Calculated properties

the aqueous oxidation of the Si-Ge bond of SiH3-GeH3 (a cluster model of SiGe) by H2SO5, 3 further explicit waters, etchant at 1 mol/L, its parts already together, one-step oxidation
functional: PBE0-D3(BJ)/SMD//B3LYP-D4
remark: this method missed its lab check; the change with temperature is unreliable; ωB97M-V's barriers for Ge and SiGe are far above those from measured etch rates
log10 of the Eyring rate per bond in s⁻¹ (80 °C, 1 mol/L of preassociated etchant): -5.9
log10 of the Eyring rate per bond in s⁻¹ (130 °C, 1 mol/L of preassociated etchant): -4.6

the aqueous cleavage of the Si-H bond of SiH(GeH3)2-H (a cluster model of SiGe) by water (helped by H3PO4), 3 further explicit waters, etchant at 1 mol/L, direct path with no adduct
functional: PBE0-D3(BJ)/SMD//B3LYP-D4
remark: this method missed its lab check; the change with temperature is unreliable
log10 of the Eyring rate per bond in s⁻¹ (80 °C, 1 mol/L of etchant): -7.6
log10 of the Eyring rate per bond in s⁻¹ (160 °C, 1 mol/L of etchant): -5.6

zinc–oxygen bond breaking in Zn(OH)(H₂O)₂–OSn(OH)₃ on reaction with HF in water (cluster model of an oxide of indium, gallium, zinc or tin, for example IGZO or ITO), 3 further explicit waters, etchant at 1 mol/L, a path on which the metal first binds the new group
functional: ωB97M-V/SMD//B3LYP-D4
remark: this method missed its lab check; the change with temperature is unreliable; the metal has fewer neighbors than in many solids, so may react far more easily than its film; the metal may hold too few waters; ωB97M-V's barriers on metals are below measured ones; forms with a further bridge, which can be much lower, were left out
log10 of the Eyring rate per bond in s⁻¹ (80 °C, 1 mol/L of etchant): 6.2

the aqueous cleavage of the Si-Ge bond of SiH3-GeH3 (a cluster model of SiGe) by NH2O⁻, 3 further explicit waters, etchant at 1 mol/L, associative path
functional: r²SCAN-D4/SMD//B3LYP-D4
remark: this method missed its lab check; the change with temperature is unreliable; ωB97M-V's barriers for Ge and SiGe are far above those from measured etch rates
log10 of the Eyring rate per bond in s⁻¹ (80 °C, 1 mol/L of etchant): 5.4

hydrolytic cleavage of the B–N bond of the BN cluster B(OH)₂-NHBH₂ in aqueous solution, 3 further explicit waters, in pure water, associative path
functional: ωB97M-V/SMD//B3LYP-D4
remark: this method missed its lab check; a lower path may exist
log10 of the Eyring rate per bond in s⁻¹ (25 °C, in pure water): -4.9

aqueous SiF₃-N(CH₃)₂ + F⁻ reaction (Si–N cleavage, SiCN cluster model), 3 further explicit waters, etchant at 1 mol/L, associative path
functional: DLPNO-CCSD(T)/CBS//B3LYP-D4 plus ωB97M-V/SMD solvation
remark: this method missed its lab check; the change with temperature is unreliable; rough, as its top isn't a saddle; ωB97M-V's Si-N barriers are far below those from measured etch rates
log10 of the Eyring rate per bond in s⁻¹ (80 °C, 1 mol/L of etchant): 5.2

In-O hydrolysis step in acidic wet etching of In₂O₃ (modeled by the InCl₂(H₂O)-OIn(OH)₂(H₂O) cluster) with aqueous H₃O⁺, 3 further explicit waters, etchant at 1 mol/L, hydrolysis
functional: r²SCAN-D4/SMD//B3LYP-D4
remark: this method missed its lab check; the change with temperature is unreliable; the metal has fewer neighbors than in many solids, so may react far more easily than its film; the metal may hold too few waters; ωB97M-V's barriers on metals are below measured ones; forms with a further bridge, which can be much lower, were left out
log10 of the Eyring rate per bond in s⁻¹ (80 °C, 1 mol/L of etchant): 7.6
log10 of the Eyring rate per bond in s⁻¹ (160 °C, 1 mol/L of etchant): 8.4

the aqueous oxidation of the Si-Si bond of SiH(SiH3)2-SiH3 (a cluster model of silicon) by H2O2, no further explicit waters, etchant at 1 mol/L, one-step oxidation
functional: PBE0-D3(BJ)/SMD//B3LYP-D4
remark: this method missed its lab check; the change with temperature is unreliable; another saddle is lower in this method
log10 of the Eyring rate per bond in s⁻¹ (80 °C, 1 mol/L of etchant): -12.7

the aqueous cleavage of the Ge-N bond of GeF3-NHGe(OH)3 (a cluster model of the oxidised surface of a nitride of Ge) by HF2⁻, 3 further explicit waters, etchant at 1 mol/L, associative path
functional: LC-ωPBE-D3(BJ)/SMD//B3LYP-D4
remark: this method missed its lab check; the change with temperature is unreliable
log10 of the Eyring rate per bond in s⁻¹ (80 °C, 1 mol/L of etchant): 5.4

the aqueous cleavage of the Si-N bond of Si(NH2)3-NH2 (a cluster model of silicon nitride) by OH⁻, 1 further explicit water, etchant at 1 mol/L, associative path
functional: DLPNO-CCSD(T)/CBS//B3LYP-D4 plus ωB97M-V/SMD solvation
remark: this method missed its lab check; the change with temperature is unreliable; with so few waters the barrier may be far off; ωB97M-V's Si-N barriers are far below those from measured etch rates
log10 of the Eyring rate per bond in s⁻¹ (80 °C, 1 mol/L of etchant): 2.3

Si-O bond-breaking step in wet etching of SiO₂ (modeled by the Si(OH)₂F-OSiH₃ cluster) by liquid water, 2 further explicit waters, in pure water, associative path
functional: r²SCAN-D4/SMD//B3LYP-D4
remark: this method missed its lab check; the change with temperature is unreliable
log10 of the Eyring rate per bond in s⁻¹ (80 °C, in pure water): 4.0
log10 of the Eyring rate per bond in s⁻¹ (160 °C, in pure water): 3.8

OH⁻-induced splitting of TaO(OH)₂-OTaO(OH)₂ (Ta₂O₅ model cluster) at its Ta–O bond under aqueous conditions, 4 further explicit waters, etchant at 1 mol/L, hydrolysis
functional: LC-ωPBE-D3(BJ)/SMD//B3LYP-D4
remark: this method missed its lab check; the change with temperature is unreliable; the metal has fewer neighbors than in many solids, so may react far more easily than its film; the metal may hold too few waters; ωB97M-V's barriers on metals are below measured ones; forms with a further bridge, which can be much lower, were left out
log10 of the Eyring rate per bond in s⁻¹ (80 °C, 1 mol/L of etchant): 4.3

the aqueous cleavage of the Si-N bond of SiF3-NHBH2 (a cluster model of SiBN) by HF, 3 further explicit waters, etchant at 1 mol/L, associative path
functional: r²SCAN-D4/SMD//B3LYP-D4
remark: this method missed its lab check; the change with temperature is unreliable; ωB97M-V's Si-N barriers are far below those from measured etch rates
log10 of the Eyring rate per bond in s⁻¹ (80 °C, 1 mol/L of etchant): 6.2

NH₃-aided attack of water that breaks the Ge–Ge bond of the Ge cluster model Ge(OH)₃-GeH₃ in the aqueous phase, 3 further explicit waters, etchant at 1 mol/L, associative path
functional: ωB97M-V/C-PCM//B3LYP-D4
remark: this method missed its lab check; the change with temperature is unreliable; ωB97M-V's barriers for Ge and SiGe are far above those from measured etch rates
log10 of the Eyring rate per bond in s⁻¹ (80 °C, 1 mol/L of etchant): -4.0

Si–Si bond rupture in aqueous medium with F⁻ as the etching species (silicon represented by the cluster SiH₂(SiH₃)–SiH₃), no further explicit waters, etchant at 1 mol/L, associative path
functional: ωB97M-V/C-PCM//B3LYP-D4
remark: this method missed its lab check; the change with temperature is unreliable; rough, as its top isn't a saddle; with so few waters the barrier may be far off
log10 of the Eyring rate per bond in s⁻¹ (80 °C, 1 mol/L of etchant): 5.1

oxidation by aqueous ClO⁻ of the Si-Si bond at a (100)-like SiH(OH)-Si edge site of the H-terminated Si10 cage model of silicon, 3 further explicit waters, etchant at 1 mol/L, multistep oxidation
functional: LC-ωPBE-D3(BJ)/SMD//B3LYP-D4
remark: this method missed its lab check; the change with temperature is unreliable; only the oxidant's O transfer was searched, and its Cl transfer may be much faster
log10 of the Eyring rate per bond in s⁻¹ (80 °C, 1 mol/L of etchant): 2.5

the aqueous cleavage of the Si-O bond of Si(OSiH3)3-OSiH3 (a cluster model of SiO2) by HO2⁻ (keeping its O-O bond), 3 further explicit waters, etchant at 1 mol/L, associative path
functional: r²SCAN-D4/SMD//B3LYP-D4
remark: this method missed its lab check; the change with temperature is unreliable
log10 of the Eyring rate per bond in s⁻¹ (80 °C, 1 mol/L of etchant): 3.3

the aqueous cleavage of the Si-Ge bond of Si(GeH3)(OH)2-GeH3 (a cluster model of SiGe) by HF2⁻, 2 further explicit waters, etchant at 1 mol/L, associative path
functional: PBE0-D3(BJ)/SMD//B3LYP-D4
remark: this method missed its lab check; the change with temperature is unreliable; ωB97M-V's barriers for Ge and SiGe are far above those from measured etch rates
log10 of the Eyring rate per bond in s⁻¹ (80 °C, 1 mol/L of etchant): 3.7

aqueous-phase scission of the aluminum–antimony bond in AlCl₂(H₂O)-SbH₂ (a molecular model for AlSb) by H₃PO₄, 3 further explicit waters, etchant at 1 mol/L, a path on which the metal first binds the new group
functional: ωB97M-V/C-PCM//B3LYP-D4
remark: this method missed its lab check; the change with temperature is unreliable; the metal has fewer neighbors than in many solids, so may react far more easily than its film; the metal may hold too few waters; ωB97M-V's barriers on metals are below measured ones
log10 of the Eyring rate per bond in s⁻¹ (80 °C, 1 mol/L of etchant): 8.1
log10 of the Eyring rate per bond in s⁻¹ (160 °C, 1 mol/L of etchant): 6.9

aqueous cleavage of the Si-O bond of SiF-O at a corner of the prism Si6O9, on the edge between its two triangles, whose other corners bear H (a cluster model of SiO2) by HF2⁻, 3 further explicit waters, etchant at 1 mol/L, associative path
functional: r²SCAN-D4/SMD//B3LYP-D4
remark: this method missed its lab check; the change with temperature is unreliable
log10 of the Eyring rate per bond in s⁻¹ (80 °C, 1 mol/L of etchant): 6.1

Si-H oxidation of SiH₂(OH)-H by H₂O₂(aq), 3 further explicit waters, etchant at 1 mol/L, multistep oxidation
functional: r²SCAN-D4/SMD//B3LYP-D4
remark: this method missed its lab check; the change with temperature is unreliable
log10 of the Eyring rate per bond in s⁻¹ (80 °C, 1 mol/L of etchant): 1.0

H₃O⁺-assisted aqueous hydrolysis of the Sn-O bond in the Sn silicate cluster SnF₃-OSi(OH)₃, 3 further explicit waters, etchant at 1 mol/L, hydrolysis
functional: LC-ωPBE-D3(BJ)/SMD//B3LYP-D4
remark: this method missed its lab check; the change with temperature is unreliable; the metal has fewer neighbors than in many solids, so may react far more easily than its film; the metal may hold too few waters; ωB97M-V's barriers on metals are below measured ones; forms with a further bridge, which can be much lower, were left out
log10 of the Eyring rate per bond in s⁻¹ (80 °C, 1 mol/L of etchant): 4.6
log10 of the Eyring rate per bond in s⁻¹ (160 °C, 1 mol/L of etchant): 6.3

HF₂⁻-induced splitting of SiF₃-OSiH₃ (SiO₂ model cluster) at its Si–O bond under aqueous conditions, no further explicit waters, etchant at 1 mol/L, associative path
functional: PBE0-D3(BJ)/SMD//B3LYP-D4
remark: this method missed its lab check; the change with temperature is unreliable; with so few waters the barrier may be far off
log10 of the Eyring rate per bond in s⁻¹ (80 °C, 1 mol/L of etchant): 3.6

HF₂⁻-induced splitting of Si(OH)₃-OSiH₃ (SiO₂ model cluster) at its Si–O bond under aqueous conditions, 6 further explicit waters, etchant at 1 mol/L, associative path
functional: r²SCAN-D4/SMD//B3LYP-D4
remark: this method missed its lab check; the change with temperature is unreliable
log10 of the Eyring rate per bond in s⁻¹ (80 °C, 1 mol/L of etchant): 4.4

wet-etch step in which HF₂⁻(aq) breaks the Ge-Ge bond of Ge(SiH₃)₂(OH)-GeH₃ (cluster model of SiGe), 3 further explicit waters, etchant at 1 mol/L, direct path with no adduct
functional: PBE0-D3(BJ)/SMD//B3LYP-D4
remark: this method missed its lab check; the change with temperature is unreliable; ωB97M-V's barriers for Ge and SiGe are far above those from measured etch rates
log10 of the Eyring rate per bond in s⁻¹ (80 °C, 1 mol/L of etchant): -8.1

H2O cleavage of the Si–O bond of Si(OH)₂–O within the ring Si(OH)₂O(SiH₂O)₂, a strained SiO₂ model cluster, with NH₃ assistance in aqueous solution, 3 further explicit waters, etchant at 1 mol/L, associative path
functional: r²SCAN-D4/SMD//B3LYP-D4
remark: this method missed its lab check; the change with temperature is unreliable
log10 of the Eyring rate per bond in s⁻¹ (80 °C, 1 mol/L of etchant): 5.0

HF-assisted oxidation of Si(OSiH₃)(SiH₃)₂-H at its Si-H bond by H₂O₂ in aqueous solution (Si native oxide cluster model), 3 further explicit waters, etchant at 1 mol/L, its parts already together, multistep oxidation
functional: ωB97M-V/C-PCM//B3LYP-D4
remark: this method missed its lab check; the change with temperature is unreliable
log10 of the Eyring rate per bond in s⁻¹ (80 °C, 1 mol/L of preassociated etchant): -6.8

aqueous cleavage of the Ti-N bond of Ti(NH2)3-NHTi(NH2)3 (a cluster model of a nitrogen-rich nitride of Ti) by OH⁻, 3 further explicit waters, etchant at 1 mol/L, hydrolysis
functional: LC-ωPBE-D3(BJ)/SMD//B3LYP-D4
remark: this method missed its lab check; the change with temperature is unreliable; the metal has fewer neighbors than in many solids, so may react far more easily than its film; the metal may hold too few waters; ωB97M-V's barriers on metals are below measured ones; forms with a further bridge, which can be much lower, were left out
log10 of the Eyring rate per bond in s⁻¹ (80 °C, 1 mol/L of etchant): 8.1

H2O-mediated scission of the Si-N bond in Si(NH₂)₂-NH of the Si(NH₂)₂NH(SiH₂NH)₃ ring (Si3N4 cluster model) in aqueous solution, 3 further explicit waters, in pure water, associative path
functional: r²SCAN-D4/SMD//B3LYP-D4
remark: this method missed its lab check; the change with temperature is unreliable; ωB97M-V's Si-N barriers are far below those from measured etch rates
log10 of the Eyring rate per bond in s⁻¹ (80 °C, in pure water): 0.5
log10 of the Eyring rate per bond in s⁻¹ (160 °C, in pure water): 1.1

aqueous-phase scission of the yttrium–oxygen bond in YCl₂(H₂O)-OY(OH)₂(H₂O) (a molecular model for Y₂O₃) by HCl, 3 further explicit waters, etchant at 1 mol/L, its parts already together, a path on which the metal first binds the new group
functional: PBE0-D3(BJ)/SMD//B3LYP-D4
remark: this method missed its lab check; the change with temperature is unreliable; the metal has fewer neighbors than in many solids, so may react far more easily than its film; the metal may hold too few waters; ωB97M-V's barriers on metals are below measured ones; forms with a further bridge, which can be much lower, were left out
log10 of the Eyring rate per bond in s⁻¹ (80 °C, 1 mol/L of preassociated etchant): 6.0

the aqueous cleavage of the Si-O bond of Si(OH)2-O in the ring Si(OH)2O(SiH2O)2 (a cluster model of strained SiO2) by H2F3⁻, 3 further explicit waters, etchant at 1 mol/L, associative path
functional: r²SCAN-D4/SMD//B3LYP-D4
remark: this method missed its lab check; the change with temperature is unreliable
log10 of the Eyring rate per bond in s⁻¹ (80 °C, 1 mol/L of etchant): 5.2

the aqueous oxidation of the Si-H bond of Si(SiH3)(OH)2-H (a cluster model of silicon) by peracetic acid, 3 further explicit waters, etchant at 1 mol/L, multistep oxidation
functional: LC-ωPBE-D3(BJ)/SMD//B3LYP-D4
remark: this method missed its lab check
log10 of the Eyring rate per bond in s⁻¹ (25 °C, 1 mol/L of etchant): -7.6